{"formula": "gallium(III) oxide (Ga2O3)", "case": "(100) slab, thickness ≈ 12 Å, In substituted for the outermost Ga", "xc": "DFT-LDA", "ionization energy [eV]": 7.18}
{"formula": "ScInN2", "sg": "R-3m", "case": "(10-10) surface, 3.8 Å film", "xc": "DFT (PBEsol)", "ionization energy [eV]": 4.43}
{"formula": "tetragonal CdZn4Te5 (1 0 0) surface", "sg": "#119", "case": "t_film = 4.4 Å", "xc": "DFT (PBE)", "ionization energy [eV]": 5.32}
{"formula": "monoclinic Ga5P4As (0 1 0) surface", "sg": "#8", "case": "t_film = 3.9 Å", "xc": "rev-vdW-DF2", "ionization energy [eV]": 5.55}